Calculated properties

Crystal; System; Method; Result
the 180° domain wall on (11-20) in R3c Li0.841Na0.159NbO3; the Y wall, one random arrangement of 220 sites; r2SCAN+rVV10; "⟨d(Li)⟩ in the domain interior 2.158 Å; ⟨d(Nb)⟩ in the domain interior 2.004 Å; ⟨d(Na)⟩ in the domain interior 2.288 Å; average bond length of Li at the domain wall 2.174 Å; average bond length of Nb at the domain wall 1.993 Å; average bond length of Na at the domain wall 2.328 Å"
wurtzite LiI, 180° domain wall, (11-20) wall plane; {11-20} inversion domain boundary, biaxially strained by -3% in the plane normal to [0001]; r2SCAN+rVV10; "⟨d(Li)⟩ in the domain interior 2.724 Å; average bond length of Li at the domain wall 2.721 Å; mean Li bond length at the transition state for domain-wall motion 2.711 Å"